Computed values

Within HISS, N on the O site (NO) in monoclinic zirconium(IV) oxide (P2_1/c) (on the O site with 3 Zr neighbours at a mean 2.09 Å, net spin 0 μB at charge +1 and 1 μB at charge 0) (remark: one charge is never the lowest (negative U); a lower electronic state was found; such values missed their lab check) is found to have a lattice relaxation energy in charge state +1, starting from the relaxed structure of charge state 0 of 2.69 eV.

Within HSE06 hybrid DFT, C on B's site next to C on N's site in h-BN (P63/mmc) (at the measured lattice, charge -1, spin 1/2, about C2v symmetry, nucleus: B with 3 N at 1.44 to 1.46 Å, 2.49 Å from the atom with the most spin, mean of 2 alike) (remark: in a test radical the isotropic part was over 25% off the all-electron value) is found to have a principal ¹¹B hyperfine coupling constant of smallest magnitude of 0.10 MHz, a boron-11 HFC principal value (second largest in magnitude) of 1.41 MHz, a largest-magnitude principal value of the ¹¹B hyperfine tensor of 6.06 MHz and a core-polarization contribution to the ¹¹B isotropic hyperfine coupling constant of -3.16 MHz.

Within optB88-vdW//rev-vdW-DF2, the reaction Rh(CH2CHCHCH2)(Cp)* + O* → Rh(CH2CHCHCH2)* + cyclo[CH(O)CHCHCHCH]* on Rh(100) (remark: the same calculation in rev-vdW-DF2 missed its lab check; an adsorbate's ring lies on the surface, and has nearly left its metal; only an estimate, as no saddle converged) is found to have an activation barrier from reactants adsorbed at infinite separation of 1.39 eV.

A B–Mn defect pair (BGa–MnGa) in gallium mononitride (GaN) (charge 0, C1 symmetry, local vibrational mode: the 2nd highest of 9) was studied in RPBE at r2SCAN's lattice (remark: may lie within the host's longitudinal optical band), where its mode frequency (harmonic) equals 751 1/cm.

Within r2SCAN meta-GGA, substitutional S on the C site at the Si-core 90° Shockley partial in carborundum (SiC) (F-43m) (Burgers vector 1/6⟨112⟩, line along ⟨110⟩, glide plane (111), core structure: glide set, with the double-period reconstruction, one defect per 12.3 Å of line) (remark: this method missed its lab check in Si) is found to have a defect–dislocation interaction energy, attraction counted as positive, Fermi energy 0.52 eV above the valence band edge of 1.25 eV and a defect–dislocation interaction energy, attraction counted as positive, Fermi energy 1.72 eV above the valence band edge of 1.25 eV.

Within PBEsol ΔSCF on r2SCAN+rVV10 geometries, a surface As atom (bonded to 3 Ga, and to Hf of the adsorbate; 0.1 Å below the adsorbate-free surface's top heavy atom) beside intact adsorbed Hf(NMe2)4 on bare GaAs(110) (coverage 0.74 per nm²) (remark: its lab check passed, but had no case like this; its calibration, in a metal, may not carry over) is found to have an As 3d5/2 binding energy (referenced to the vacuum level of the adsorbate-free surface, calibrated to one measured line) of 45.43 eV.

Within rev-vdW-DF2, atomic H adsorbed on Al/Ni-terminated NiAl(110) precovered with 3.0 (EtCp) per nm² (1.64 nm² cell) (remark: this method missed its lab check on clean surfaces) is found to have an energy of formation from H2(g) of -0.34 eV.

Ag on the Si site (AgSi) in zinc-blende Si0.5Ge0.5 (an ordered alloy, charge 0, spin 1/2, about Cs symmetry, nucleus: Ge with 3 Si at 2.35 to 2.40 Å and 1 Ag at 2.51 Å, 4.02 Å from the atom with the most spin) was studied in r2SCAN on HSE06 geometries (remark: not the lowest state that a search found; not HSE06's ground state; may be spin-contaminated; sensitive to the k-mesh; rough, as it's sensitive to the k-mesh; the isotropic part lacks core polarization), where its isotropic component of the germanium-73 hyperfine tensor equals 40.5 MHz and its anisotropic ⁷³Ge hyperfine coupling constant b (A∥ = a + 2b) equals 12.2 MHz.

Within r2SCAN+rVV10, the band of the O-H stretch of hydrogen-bonded OH bonded to Si (the lower in wavenumber of 2 such; 4 modes per cell) at the reacting site before the step O-H* + HfCl4 → O-HfCl3* + HCl on alpha-quartz SiO2(0001) carrying 9.7 geminal silanols per square nanometre (1.4 nm² cell) (remark: not checked against measurements) is found to have a per-cell infrared absorption intensity for light polarized normal to the surface of 24 km/mol.

Within PBEsol on HSE06 geometries, Hg on Al's site in wurtzite AlN (P63mc) (charge +1, spin 1, about Cs symmetry, nucleus: Hg with 4 N at 2.11 to 2.26 Å, part of the defect, 2.26 Å from the atom with the most spin) (remark: the isotropic part lacks core polarization) is found to have a Fermi contact hyperfine coupling of ¹⁹⁹Hg of -412 MHz and an anisotropic ¹⁹⁹Hg hyperfine constant b (A∥ = a + 2b) of -35.4 MHz.

An As atom (bonded to 2 Ga at 2.44 to 2.47 Å and 1 In at 2.63 Å; 1.6 Å from the defect's centre; 0.6 Å into the In0.5Ga0.5As from the interface) at an As dangling bond (backed by two Ga and one In) with added F (charge -2; 1.7 Å into the In0.5Ga0.5As from the interface) in a stack of Al2O3 on (110)-oriented In0.5Ga0.5As was studied in HSE06 ΔSCF (remark: atoms' shifts narrowly missed their lab check; one small model of the interface; the alloy is an ordered stand-in; the passivant doesn't stay bonded at the defect; the defect has rebonded away from its first site), where its E_B(As 3d, with defect) − E_B(As 3d, same atom without defect) equals -1.47 eV.

Within RPBE//r2SCAN+rVV10, the etch step (*N)2(*NH)SiF + H2O(g) → (*N)2SiF(OH)···*NH2 (H2O adding across the Si-N back bond (to *NH)) on a-Si3N4 with 4.3 NH2/nm² and 4.3 NH/nm² (at the Si that starts bonded to F at 1.61, N at 1.70, N at 1.78 and N at 1.82 Å, 1.16 nm² cell) (remark: not checked against measurements; its edge-sharing tetrahedra may be unusually reactive; one patch of a glass that a learned potential made; one site of one small amorphous model; other bonds change too; the surface is metastable, as it has a lower form) is found to have a product energy minus the sum of the isolated reactant energies of -2.10 eV.

Within TASK, a regular Ge-Ge bond with 2 added H atoms near the nitrided GeO2/Ge(001) interface (1.1 Å into the Ge from interface 2) (remark: one site in one model; one charge is only metastable; the same calculation in HSE06 missed its lab check) is found to have a trap energy E_T − E_V for the +1/0 transition, referenced to the Ge valence band of -0.43 eV.

Within RPBE//rev-vdW-DF2, the elementary step CoH(PF3)3* → Co(PF3)3* + H* at the Co/Si-terminated (110) surface of CoSi2 (remark: this method puts whole depositions too far uphill) is found to have a reaction energy E_rxn, non-interacting separate adsorbates of -0.25 eV.

Os on the Al site (OsAl) in corundum (aluminum(III) oxide) (charge +3, spin 1, about C1 symmetry, nucleus: Al with 6 O at 1.79 to 2.10 Å, 2.92 Å from the atom with the most spin) was studied in PBEsol on HSE06 geometries, where its ²⁷Al quadrupolar coupling constant equals -4.10 MHz and its net spin within the atom's Voronoi cell equals 0.006 electrons.

the elementary step *TiBr4 → *TiBr3 + *Br on Si-terminated C54-TiSi2(111) in the presence of 8.8 preadsorbed CH3 per nm² (1.36 nm² cell) was studied in harmonic transition-state theory on RPBE//rev-vdW-DF2 (remark: the surface itself rearranges; the layer rearranges into a higher form than its reference, and a lower one may exist; may include a further rebuilding of the surface; may be too fast, as any rise to the separated fragments isn't counted; the reactant is unbound in this method, so this means little), where its log10 k_fwd (s⁻¹) at 200 °C equals -13.5, its log10 k_fwd (s⁻¹) at 300 °C equals -9.1 and its log10 k_fwd (s⁻¹) at 400 °C equals -6.0.

Co(CH2CHCH2)(CO)3 + SiH2I2 → CoI(CO)3 + SiH2ICH2CHCH2 (gas-phase ligand exchange) was studied in transition-state theory with Eckart tunneling on PW6B95-D3(BJ)//ωB97X-D3(BJ) (remark: not checked against measurements; needs a change of spin, so may be far slower; another path, which needs no crossing of spins, may set the rate), where its log10 k_HPL (triplet pathway, T = 100 °C, k in cm³/molecule/s) equals -27.5, its log10 k_HPL (triplet pathway, T = 200 °C, k in cm³/molecule/s) equals -24.6, its log10 k_HPL (triplet pathway, T = 300 °C, k in cm³/molecule/s) equals -22.7 and its log10 k_HPL (triplet pathway, T = 400 °C, k in cm³/molecule/s) equals -21.4.

Within TASK, an O vacancy with 2 N in place of 2 O beside it near the interface of orthorhombic Hf0.5Zr0.5O2(100) on amorphous Al2O3 (0.7 Å into the amorphous Al2O3 from interface 1) (remark: one site in one model; shallow levels aren't counted) is found to have a q_stable at E_F = E_VBM of orthorhombic Hf0.5Zr0.5O2 of 2 e and a favored charge state at E_F = E_C of orthorhombic Hf0.5Zr0.5O2 of -1 e.

gaseous BH(tBu)2 (name: bis(tert-butyl)borane) was studied in G0W0@ωB97X-D3(BJ)//ωB97X-D3(BJ), where its vertical ionization energy from occupied level 1 (counted from the HOMO, degenerate levels as one) equals 9.9 eV, its vertical ionization energy from occupied level 2 (counted from the HOMO, degenerate levels as one) equals 10.6 eV, its vertical ionization energy from occupied level 3 (counted from the HOMO, degenerate levels as one) equals 11.6 eV, its vertical ionization energy from occupied level 4 (counted from the HOMO, degenerate levels as one) equals 11.9 eV, its vertical ionization energy from occupied level 5 (counted from the HOMO, degenerate levels as one) equals 13.1 eV and its vertical ionization energy from occupied level 6 (counted from the HOMO, degenerate levels as one) equals 13.4 eV.

4H-SiC (P63mc) with Be on 2.78% of the C sites (1.3×10²¹ cm⁻³) (periodic array of neutral dopants, site beside 4 Si (quasi-cubic), at the undoped r2SCAN lattice, site symmetry 3m, no spin-orbit coupling) was studied in HSE06 on r2SCAN geometries (remark: not checked against measurements; another form is close in energy, and other methods may prefer it; the valence band edge is ill-defined), where its calculated average energy of the next-to-lowest majority-spin dopant-induced band in the gap, from the valence band edge equals 0.41 eV, its calculated lower edge of the second-lowest majority-spin in-gap impurity band relative to the valence band maximum equals 0.18 eV, its calculated top of the second-lowest majority-spin impurity band in the band gap, measured from the valence-band maximum equals 1.10 eV, its filled fraction of the second-lowest in-gap impurity band (majority spin) equals 100 %, its Be weight of the second-lowest majority-spin in-gap impurity band equals 24 % and its proportion of the second-lowest in-gap impurity band localised on the neighbours of Be (majority spin) equals 26 %.

Within r2SCAN+rVV10, Hf(NMe2)4 adsorbed on Ge(111), with one Cl on each top Ge atom (coverage 0.80 per nm², intact) (remark: not checked against measurements; the gap nearly closes, so it's sensitive to the cell and method) is found to have an adsorption energy, defined as E(adsorbate/surface) − E(surface) − E(free adsorbate) of -0.62 eV.

Within LAK on r2SCAN geometries, a Ga atom (bonded to 4 O; 3.37 Å from the defect) at an O vacancy (charge +2; the missing O was bonded to 1 In, 1 Ga and 2 Zn; nearest metals Zn at 2.1 Å, Zn at 2.3 Å, Ga at 2.3 Å, In at 2.6 Å and Ga at 2.9 Å) in a-InGaZnO (In:Ga:Zn = 1:1:4) (remark: such values missed their lab check; a learned potential made the glass) is found to have a ⁷¹Ga quadrupole coupling C_Q (eQV_zz/h) of 14.1 MHz.

Within ωB97X-D3(BJ), the transition state of the gas-phase protolysis MoH2Cp2 + CH3CH2OH → MoH(CH3CH2O)Cp2 + H2 (singlet path) is found to have a Mo···H separation in the bond undergoing cleavage of 2.40 Å, a Mayer bond order for the Mo-H bond being cleaved of 0.36, a H···O separation in the bond undergoing cleavage of 1.29 Å, a Mayer bond order for the H-O bond being cleaved of 0.30, a r(Mo–O) for the bond being formed of 2.64 Å and a forming-bond Mo-O Mayer BO of 0.32.

Within RPBE on rescaled r2SCAN geometries, S diffusing interstitially in tantalum(III) nitride (TaN) (P-62m) (at rest S takes a site of N and pushes that atom out) (remark: not checked against measurements; the small cell strains the interstitial, raising its energy; the small cell strains the saddle, raising its energy; a lower path may have been missed) is found to have a migration barrier for 3D diffusion without ZPE correction of 4.84 eV and an activation energy for three-dimensional migration including r2SCAN zero-point energy of 4.82 eV.

Within non-spin-polarized r2SCAN+rVV10//rev-vdW-DF2 in VASP, the reaction AlBrCl* → AlCl* + Br* on D023-ZrAl3(110) (remark: the same calculation in rev-vdW-DF2 missed its lab check; these minima needn't be the lowest) is found to have an activation barrier of the forward step, referenced to the local minimum just before the saddle point of 0.220 eV and an activation energy for the back reaction from the local minimum just after the saddle point of 0.180 eV.

Within r2SCAN-D4/SMD//B3LYP-D4 with no outer waters, the substitution step from [Ti(C2O4)(OH)2(H2O)2] + C2H2O4 to [Ti(C2O4)2(H2O)3] + H2O in water (ligand, in any protonation state: oxalate) (remark: not checked against measurements, and ωB97M-V/SMD's mean absolute error on binding constants is 9.3 log units) is found to have a log K value for the reaction at 25 °C of -0.3.

Within HSE06 hybrid DFT, a Pt interstitial defect (Pt_i) in tetragonal barium metatitanate (P4mm) (with the pure elements as reservoirs) (remark: the perfect host is probably unstable at 0 K; a lower state may be missing; a hybrid suits this metal reservoir poorly; not checked against measurements) is found to have a formation energy (E_F = E_g/2) of 3.00 eV, a thermodynamically stable charge state at E_F = E_VBM + E_g/2 of 2 e, a formation energy at the VBM for charge state +4 of -0.96 eV, a formation energy at the VBM for charge state +3 of -0.85 eV and a formation energy at the VBM for charge state +2 of -0.35 eV.

Si2H6 on the Si/Ti-terminated (0001) surface of Ti5Si3 was studied in detailed balance with unit sticking on r2SCAN+rVV10//rev-vdW-DF2 (remark: the same calculation in rev-vdW-DF2 missed its lab check on binding energies; run without spin, with rev-vdW-DF2's change with spin added; the program warned about an electronic state), where its log10(k_des/s⁻¹) at 200 °C equals -11.4, its log10(k_des/s⁻¹) at 300 °C equals -6.5 and its log10(k_des/s⁻¹) at 400 °C equals -3.1.

the attack of two HF molecules in water that cleaves the W–O bond of WO2(OH)-OWO2OH (a molecular model of WO3) (3 further explicit waters, etchant at 1 mol/L, its parts already together, a path on which the metal first binds the new group) was studied in ωB97M-V/SMD//B3LYP-D4 (remark: this method missed its lab check; the change with temperature is unreliable; the metal has fewer neighbors than in many solids, so may react far more easily than its film; the metal may hold too few waters; ωB97M-V's barriers on metals are below measured ones; forms with a further bridge, which can be much lower, were left out), where its activation free energy at 80 °C (largest rise from the reactants or any earlier minimum) equals 56.6 kJ mol⁻¹ and its log10 of the reaction rate per bond in 1/s from the Eyring equation at 80 °C with the preassociated etchant complex at 1 M equals 4.5.

A Ga atom (bonded to 4 O; 2.43 Å from the defect) at interstitial H (charge -1; as a hydroxyl; nearest metals Ga at 2.4 Å, Ga at 2.6 Å, Ga at 3.0 Å, Ga at 3.4 Å and Ga at 3.4 Å) in amorphous Ga2O3 was studied in r2SCAN meta-GGA (remark: such values missed their lab check; a learned potential made the glass; metals trap two of the electrons; includes a lasting rearrangement of the glass), where its ⁷¹Ga quadrupole coupling C_Q (eQV_zz/h) equals 15.5 MHz and its η (EFG) equals 0.88.

a zero-bias MIM junction of FE Hf0.5Zr0.5O2(001) (Pca2_1) with W(110) on both sides (8 cation planes thick, ordered alloy, bcc W strained to fit the film, abrupt single-domain model, polarization counted from cubic fluorite, with Hf in place of all the outermost cations at its top interface, polarized away from the top interface, at the interface that the polarization points toward) was studied in r2SCAN+rVV10 (remark: not checked against measurements), where its vertical distance between the outermost film cations and the electrode's surface plane equals 2.55 Å, its buckling of the first electrode layer equals 0.34 Å, its Q_Bader/A of the electrode's nearer half equals -0.09 e/nm², its mean Bader charge q_Bader of the film's outermost O equals -1.26 e and its maximum height of the film's O atoms above its outermost cation plane equals 0.90 Å.

An O atom (bonded to 2 Ga and 1 Zn; 3.72 Å from the defect) at interstitial H (charge +1; as a hydroxyl; nearest metals Ga at 2.4 Å, Zn at 2.6 Å, Ga at 2.7 Å, Zn at 2.9 Å and Ga at 3.1 Å) in amorphous Ga-Zn oxide (Ga:Zn = 1:1) was studied in HSE06 on r2SCAN geometries (remark: such values missed their lab check; a learned potential made the glass), where its ¹⁷O quadrupole coupling constant (C_Q) equals 5.21 MHz.